DFT results

r²SCAN gives an O atom (bonded to 1 Ga and 3 Zn; to 1 Ga and 2 Zn without the defect; 2.84 Å from the defect) at interstitial H (charge -1; as a hydroxyl; nearest metals Ga at 2.6 Å, Zn at 2.6 Å, Ga at 2.7 Å, Zn at 2.7 Å and In at 3.0 Å) in a-InGaZnO₄ obtained at a quenching rate of 270 K ps⁻¹ (remark: not checked against measurements; a learned potential made the glass; it may ionize in a larger cell; metals trap two of the electrons, and in HSE06 such forms are almost never as stable as charge +1; includes a lasting rearrangement of the glass; without the cell's charged background, about 0.2 eV higher per unit of positive charge; with the core hole its sign may differ) an initial-state ΔBE(O 1s) vs. the O mean in the defect-free film of 0.05 eV and an initial-state O 1s core-level shift (CLS) from the same atom's binding energy in the pristine structure of 0.29 eV.